{"formula": "Sc3In2N5", "sg": "#166", "case": "under biaxial strain of -3% in the (0001) plane", "xc": "DFT (PBEsol)", "(0001) out-of-plane strain [%]": 1.673}